Simulation summary

zinc blende SiC, Hf incorporated on the C sublattice, uncharged, Hf shifted off its lattice site, akin to an interstitial next to a vacancy, 1E20 defects per cm³, temperature 300 K, relaxation-time approx. / HSE06 (partly with r2SCAN force constants) + T-matrix and Boltzmann transport (remark: the same calculation in r2SCAN missed its lab check; may not be converged in the phonon mesh; from a small supercell, whose images affect the defect strongly) / phonon frequency (below which 50% of the heat is carried) 1.9 THz / phonon mean free path (below which 50% of the heat is carried) 710 nm